amorphous indium zinc oxide with an atomic In:Zn ratio of 1:5, In atom (bonded to 5 O; 3.20 Å from the defect) at an O vacancy with one H 2.6 Å away (charge +1; as H on metal; the missing O was bonded to 1 In and 3 Zn; the metals nearest to the vacant site are Zn at 2.4 Å, Zn at 2.6 Å, Zn at 2.7 Å, In at 2.9 Å and Zn at 3.1 Å) / DFT-r2SCAN (remark: such values missed their lab check, which had only other elements; a learned potential made the glass; includes a lasting rearrangement of the glass) / QCC C_Q for In-115: -196 MHz / quadrupolar asymmetry parameter ηQ: 0.43
amorphous indium gallium oxide with an atomic In:Ga ratio of 1:2, In atom (bonded to 5 O at 2.10 to 2.26 Å), no defects, quench #6 / HSE06 on r2SCAN geometries (remark: such values missed their lab check, which had only other elements; a learned potential made the glass; the sign means little, as η is near 1) / QCC C_Q for In-115: -235 MHz
non-crystalline In–Ga–Zn oxide with [In]:[Ga]:[Zn] = 3:2:1, In atom (bonded to 6 O at 2.15 to 2.36 Å), no defects, quench #8 / HSE06 on r2SCAN geometries (remark: such values missed their lab check, which had only other elements; a learned potential made the glass) / QCC C_Q for In-115: -257 MHz
amorphous In-Zn oxide (In:Zn = 2:1), In atom (bonded to 5 O; 3.98 Å from the defect) at an O vacancy holding one H (charge +1; as H on metal; the missing O was bonded to 3 In and 1 Zn; nearest metals Zn at 2.0 Å, In at 2.1 Å, In at 2.2 Å, In at 2.8 Å and In at 3.5 Å) / DFT-r2SCAN (remark: such values missed their lab check, which had only other elements; a learned potential made the glass; the sign means little, as η is near 1) / QCC C_Q for In-115: -106 MHz / quadrupolar asymmetry parameter ηQ: 0.99
amorphous indium gallium oxide with an atomic In:Ga ratio of 1:5, In atom (bonded to 5 O; 3.66 Å from the defect) at an O vacancy (charge +2; the missing O was bonded to 1 In and 2 Ga; nearest metals Ga at 1.9 Å, In at 2.2 Å, Ga at 2.3 Å, Ga at 3.2 Å and Ga at 3.3 Å) / DFT-r2SCAN (remark: such values missed their lab check, which had only other elements; a learned potential made the glass) / QCC C_Q for In-115: 212 MHz / quadrupolar asymmetry parameter ηQ: 0.17
amorphous In-Zn oxide (In:Zn = 1:1), In atom (bonded to 5 O at 2.06 to 2.24 Å), defect-free, quenched sample 7 / DFT-r2SCAN (remark: such values missed their lab check, which had only other elements; a learned potential made the glass) / QCC C_Q for In-115: 233 MHz / quadrupolar asymmetry parameter ηQ: 0.60
non-crystalline In–Ga–Zn oxide with [In]:[Ga]:[Zn] = 10:1:1, In atom (bonded to 5 O at 2.08 to 2.37 Å), no defects, quench #7 / DFT-r2SCAN (remark: such values missed their lab check, which had only other elements; a learned potential made the glass) / QCC C_Q for In-115: 219 MHz / quadrupolar asymmetry parameter ηQ: 0.45
amorphous In-Ga-Zn oxide (In:Ga:Zn = 1:4:1), In atom (bonded to 5 O; 3.79 Å from the defect) at interstitial H (charge +1; as a hydroxyl; nearest metals Ga at 2.3 Å, Ga at 2.4 Å, Ga at 2.7 Å, Ga at 3.0 Å and Ga at 3.0 Å) / HSE06 on r2SCAN geometries (remark: such values missed their lab check, which had only other elements; a learned potential made the glass) / QCC C_Q for In-115: 126 MHz